Simulation summary

We ran r²SCAN on cubic perovskite SRO and found that its net magnetization is 0.40 T and its spin polarization at E$_{F}$ is -66 %. As measured, SrRuO3 (orthorhombic perovskite, Pnma) has a saturation magnetisation of 0.201 T (low-temperature value).
When RbTl$_{2}$PuF$_{6}$ [P2$_{1}$/c] is calculated with r²SCAN, the net magnetization is 0.27 T.